First-principles data

Formula; Symmetry; System; Theory; Remark; Result
Na2LiCr4O8; Pmmn; -; PBE+U; -; volume 11.1 Å³/atom
LiNiGaCl6; P-31c; on the lattice of LiPdGaCl6; DFT (r2SCAN); -; largest spin moment on one atom 1.627 μB
GePbC2; R3m; -; revPBE; -; "density of states within about 0.2 eV of the Fermi level 0.321 states/eV per atom; mean Fermi velocity 6.330 10⁵ m/s"
Sr2NbSnO6; P4/mmm; -; SevenNet-0 (machine-learned potential); -; bulk modulus 140 GPa
ordered W0.75Mo0.25O3; P4mm; +1.5% biaxial strain in the (001) plane; DFT (PBEsol); -; volume 14.2 Å³/atom
hcp Y; P63/mmc; at 4.5 GPa; revPBE; -; density of states within about 0.2 eV of the Fermi level 1.840 states/eV per atom
W2MoO9; Cmmm; -; DFT (PBE); doubtful: the gap is so narrow that the bands may be inverted; hole mass (harmonic mean over directions) 1.926 m_e
Mn2ZrTiO6; R3; +0.5% uniaxial strain along [1-100]; PBE+U; -; largest spin moment on one atom 4.530 μB
ordered W0.5Mo0.5S2; -; nanosheet, +1.5% uniaxial strain in its plane, at right angles to a shortest lattice vector; hybrid DFT (HSE06); -; computed smallest direct gap 2.131 eV
YHfFe2Co2; Imm2; -; MACE-MPA-0 (machine-learned potential); -; "shear modulus (Hill average) 43.17 GPa; Young's modulus (Hill average) 116.2 GPa"
ordered InP0.5Sb0.5; R-3m; +2% biaxial strain in the (0001) plane; LAK; -; "density of states within about 0.2 eV of the Fermi level 0.445 states/eV per atom; mean Fermi velocity 7.657 10⁵ m/s"
InGaAl2P4; Pm; -0.75% uniaxial strain along [010]; DFT (PBEsol); doubtful; mean electron mass 0.26 m_e